DFT results

We ran r²SCAN+rVV10 on the band of the torsion of OH bonded to Zr (one mode per cell) at the reacting site before the step Zr-O-H* + Hf(NMe2)4 → Zr-O-Hf(NMe2)3* + HNMe2 (earlier: ZrCl4 binds at O-H and loses Cl as HCl, then H2O replaces the grafted group's Cl with OH, releasing HCl (three times)) on α-cristobalite SiO2(101) with 4.9 single silanols per nm² (1.6 nm² cell) (remark: not checked against measurements; less sure, as it couples to atoms that were held) and found that its infrared intensity I⊥ (per cell, field perpendicular to the surface plane) is 24 km/mol.